Computed values

formula  case  theory  remark  result
an O vacancy near the interface of amorphous Al2O3 on amorphous In3GaZn2O8  6.7 Å into the amorphous In3GaZn2O8 from interface 2, total charge +2, reaction: H in the O vacancy + H on a nearby anion → the vacancy + H2  r2SCAN + transition-state theory with a kT/h prefactor  one path at one site in one model; not checked against measurements  lg(kf/s⁻¹), ZPE-corrected, at 125 °C 3.2; lg(kf/s⁻¹), ZPE-corrected, at 400 °C 7.4
polar o-phase (Pca21) ZrO2 (001) film with 6 layers of metal ions and vacuum on both sides  polarization along c, 1 NH2⁻ adsorbed on the positive surface and 1 H⁺ on the negative surface per 27 Å² cell  PBEsol on r2SCAN+rVV10 geometries  not checked against measurements; sensitive to the arrangement of H  vacuum level difference between the polar faces (positive minus negative) -1.31 eV